{"formula": "tetragonal BaBe2AlP3", "sg": "P42/mmc", "xc": "the learned potential PET-MAD, at its own relaxed structure and not DFT's", "MLIP-relaxed volume [Å³/atom]": 18.72, "MLIP formation energy (MLIP-relaxed structures) [eV atom⁻¹]": -0.745, "machine-learned force field energy above the hull of competing phases at MLFF-optimised geometries [meV/atom]": 99}
{"formula": "TcP2O7", "sg": "Pa-3", "xc": "r2SCAN", "maximum altermagnetic splitting ΔE_max [eV]": 0.07, "mean altermagnetic band splitting [eV]": 0.008, "energy gain of the most stable altermagnetic configuration over the lowest non-altermagnetic one [meV per magnetic atom]": 0.3}
{"formula": "tetragonal LaTa2Si2C", "sg": "P4/mmm", "xc": "r2SCAN", "mass density [g/cm^3]": 8.96, "decomposition energy (negative if stable) [meV/atom]": 64, "cohesive energy [eV atom⁻¹]": 6.79, "electronic DOS g(E_F) [per eV per atom]": 0.54}
{"formula": "orthorhombic GdYbLuO4", "sg": "Pmc21", "xc": "r2SCAN", "formation energy from the elements [eV atom⁻¹]": -3.59}